Computed values

Calculations on cubic Fr$_2$KCrH$_6$ (Fm$\bar{3}$m) with r2SCAN + spin-orbit coupling yield a Cr orbital moment for magnetization along [1 1 $\bar{1}$] of -0.028 μ_B and a Cr orbital moment for magnetization along [1 $\bar{1}$ 0] of -0.027 μ_B.
Calculations on ZnMnO3 (C2/m) with r2SCAN + spin-orbit coupling yield an orbital moment per Mn atom for M ∥ [0.15 0 1] of -0.014 μ_B.
Calculations on SrLaNi10 (Pmmm) with r2SCAN + spin-orbit coupling yield a m$_L$(La) with spins along the a direction of -0.008 μ_B and an orbital magnetic moment of lanthanum with spins along the b axis of -0.008 μ_B.
With r2SCAN + spin-orbit coupling, we obtain for trigonal SrPtIrO$_6$ (P312) an orbital moment μ$_L$ of Ir for spins parallel to the c axis of 0.020 μ_B, an orbital moment μ$_L$ of O for spins parallel to the c axis of 0.021 μ_B, an Ir orbital moment for magnetization along [1 $\bar{1}$ 0] of 0.056 μ_B and an O orbital moment for magnetization along [1 $\bar{1}$ 0] of 0.020 μ_B.
With r2SCAN + spin-orbit coupling, we obtain for orthorhombic ScFe$_4$Si$_2$ (Pnnm) a m$_L$(Si) with spins along the a direction of -0.001 μ_B and an orbital magnetic moment of silicon with spins along the b axis of -0.003 μ_B.
Calculations on tetragonal Sr$_{10}$CuRu$_4$O$_{20}$ (I4/m) with r2SCAN + spin-orbit coupling yield an orbital moment μ$_L$ of Cu for spins parallel to the c axis of 0.005 μ_B, an orbital moment μ$_L$ of Ru for spins parallel to the c axis of 0.016 μ_B, an orbital moment per Cu atom for M ∥ [1 0.57 0] of 0.069 μ_B and an orbital moment per Ru atom for M ∥ [1 0.57 0] of 0.024 μ_B.
With r2SCAN + spin-orbit coupling, we obtain for tetragonal CrNi$_3$Pd$_{12}$ (P4/mmm) an orbital moment μ$_L$ of Cr for spins parallel to the c axis of 0.027 μ_B and a m$_L$(Cr) with spins along the a direction of 0.030 μ_B.
With r2SCAN + spin-orbit coupling, we obtain for RbOsCl6 (R-3m) an orbital moment μ$_L$ of Os for spins parallel to the c axis of -0.024 μ_B, an orbital moment μ$_L$ of Cl for spins parallel to the c axis of 0.016 μ_B, a m$_L$(Os) with spins along the a direction of -0.025 μ_B and a m$_L$(Cl) with spins along the a direction of 0.013 μ_B.
Calculations on monoclinic CoRuIr$_3$ (C2/m) with r2SCAN + spin-orbit coupling yield an orbital magnetic moment of cobalt with spins along the b axis of 0.077 μ_B, an orbital moment per Co atom for M ∥ [0.20 0 1] of 0.087 μ_B and an orbital moment per Ru atom for M ∥ [0.20 0 1] of 0.005 μ_B.
With r2SCAN + spin-orbit coupling, we obtain for trigonal SrMn(PO$_4$)$_2$ (P$\bar{3}$) an orbital moment μ$_L$ of Mn for spins parallel to the c axis of -0.016 μ_B and a m$_L$(Mn) with spins along the a direction of -0.016 μ_B.
With r2SCAN + spin-orbit coupling, we obtain for Ta2FeAl3 (P63/mmc) a m$_L$(Ta) with spins along the a direction of -0.013 μ_B.
With r2SCAN + spin-orbit coupling, we obtain for Hf6FeP2 (P-62m) an orbital moment μ$_L$ of Fe for spins parallel to the c axis of 0.069 μ_B.
With r2SCAN + spin-orbit coupling, we obtain for tetragonal Sc$_5$TiZn$_4$ (P4/mmm) an orbital moment μ$_L$ of Ti for spins parallel to the c axis of -0.013 μ_B and a m$_L$(Ti) with spins along the a direction of -0.017 μ_B.
Calculations on monoclinic Mn$_2$Pd$_8$Pt (C2/m) with r2SCAN + spin-orbit coupling yield an orbital moment per Mn atom for M ∥ [0.09 0 1] of 0.018 μ_B and an orbital magnetic moment of manganese with spins along the b axis of 0.017 μ_B.
Calculations on orthorhombic MnCu$_3$Au$_4$ (Pmma) with r2SCAN + spin-orbit coupling yield a m$_L$(Mn) with spins along the a direction of -0.004 μ_B and an orbital moment μ$_L$ of Mn for spins parallel to the c axis of 0.001 μ_B.
With r2SCAN + spin-orbit coupling, we obtain for tetragonal CrMn$_5$Co$_2$ (I4/mmm) an orbital moment μ$_L$ of Cr for spins parallel to the c axis of -0.011 μ_B, a m$_L$(Cr) with spins along the a direction of -0.014 μ_B and a m$_L$(Co) with spins along the a direction of 0.049 μ_B.
With r2SCAN + spin-orbit coupling, we obtain for tetragonal RbEu$_2$Br$_5$ (I4/mcm) an orbital moment μ$_L$ of Eu for spins parallel to the c axis of -0.017 μ_B and a m$_L$(Eu) with spins along the a direction of -0.003 μ_B.
With r2SCAN + spin-orbit coupling, we obtain for FeNiIrZn (I-4m2) an orbital moment μ$_L$ of Fe for spins parallel to the c axis of 0.087 μ_B, an orbital moment μ$_L$ of Ni for spins parallel to the c axis of 0.010 μ_B, an orbital moment μ$_L$ of Ir for spins parallel to the c axis of 0.071 μ_B, a m$_L$(Fe) with spins along the a direction of 0.081 μ_B, a m$_L$(Ni) with spins along the a direction of 0.021 μ_B and a m$_L$(Ir) with spins along the a direction of 0.075 μ_B.
With r2SCAN + spin-orbit coupling, we obtain for orthorhombic NiPd$_4$Pt$_2$ (Cmmm) a m$_L$(Pt) with spins along the a direction of 0.028 μ_B and an orbital moment μ$_L$ of Pt for spins parallel to the c axis of 0.021 μ_B.
Calculations on tetragonal V$_2$FePd (P4/mmm) with r2SCAN + spin-orbit coupling yield an orbital moment μ$_L$ of Fe for spins parallel to the c axis of 0.027 μ_B and a m$_L$(Fe) with spins along the a direction of 0.020 μ_B.
Calculations on tetragonal NaTl$_2$GdF$_6$ (I4/m) with r2SCAN + spin-orbit coupling yield an orbital moment μ$_L$ of Gd for spins parallel to the c axis of 0.016 μ_B and a Gd orbital moment for magnetization along [110] of 0.016 μ_B.
Calculations on orthorhombic Fe$_{14}$CoIr (Cmmm) with r2SCAN + spin-orbit coupling yield an orbital magnetic moment of cobalt with spins along the b axis of 0.070 μ_B, an orbital magnetic moment of iridium with spins along the b axis of 0.052 μ_B, an orbital moment μ$_L$ of Co for spins parallel to the c axis of 0.071 μ_B and an orbital moment μ$_L$ of Ir for spins parallel to the c axis of 0.053 μ_B.
Calculations on Fe3PdAs8 (P2/m) with r2SCAN + spin-orbit coupling yield an orbital moment per Pd atom for M ∥ [0.41 0 1] of 0.001 μ_B.
With r2SCAN + spin-orbit coupling, we obtain for hexagonal CsCr$_3$S$_3$ (P6$_3$/m) an orbital moment μ$_L$ of Cr for spins parallel to the c axis of -0.012 μ_B and a m$_L$(Cr) with spins along the a direction of -0.010 μ_B.